DFT results

## (Ga, Li)-codoped rock-salt MgO (2 Ga and 2 Li replacing Mg, 16 formula units), lowest arrangement found, stress-free, space group P4/mmm, pseudocubic axes a ≤ b ≤ c
PBEsol results
remark: the same calculation in r2SCAN+rVV10 missed its lab check
soft-mode frequency ω_s in the a direction: 168 1/cm
soft-mode frequency along the b axis: 268 1/cm
soft-mode frequency ω_s in the c direction: 268 1/cm
fractional soft-mode contribution to ε_ion along a: 0.27
soft-mode share of the b-axis lattice permittivity: 0.12
fractional soft-mode contribution to ε_ion along c: 0.12

## (001) TiO₂/SiO₂ SL (anatase), 5 and 1 cation planes in turn, stress-free, space group I-4m2, the ideal anatase cell's axes a ≤ b
PBEsol results
remark: the same calculation in r2SCAN+rVV10 missed its lab check; functionals give different space groups
soft-mode frequency ω_s in the a direction: 257 1/cm
soft-mode frequency along the b axis: 257 1/cm
soft-mode frequency ω_s in the c direction: 387 1/cm
fractional soft-mode contribution to ε_ion along a: 0.41
soft-mode share of the b-axis lattice permittivity: 0.41
fractional soft-mode contribution to ε_ion along c: 0.91

## perovskite BaZrO3 with 1 Al for Zr and 1 interstitial H in 8 formula units, lowest arrangement found, stress-free, space group P1, pseudocubic axes a ≤ b ≤ c
LDA results
remark: the same calculation in r2SCAN+rVV10 missed its lab check; functionals disagree on whether it's polar; the cell is polar, so this may be a frozen ferroelectric's response
soft-mode frequency ω_s in the a direction: 119 1/cm
soft-mode frequency along the b axis: 138 1/cm
soft-mode frequency ω_s in the c direction: 111 1/cm
fractional soft-mode contribution to ε_ion along a: 0.22
soft-mode share of the b-axis lattice permittivity: 0.11
fractional soft-mode contribution to ε_ion along c: 0.11

## perovskite SrTiO3 with 3 Nd for Sr and 3 Al for Ti in 8 formula units, one quasi-random cell, stress-free, space group P1, pseudocubic axes a ≤ b ≤ c
r2SCAN+rVV10 results
remark: this method missed its lab check; the cell is polar, so this may be a frozen ferroelectric's response; omits the quantum motion that keeps real SrTiO3 non-polar
soft-mode frequency ω_s in the a direction: 126 1/cm
soft-mode frequency along the b axis: 109 1/cm
soft-mode frequency ω_s in the c direction: 172 1/cm
fractional soft-mode contribution to ε_ion along a: 0.12
soft-mode share of the b-axis lattice permittivity: 0.33
fractional soft-mode contribution to ε_ion along c: 0.13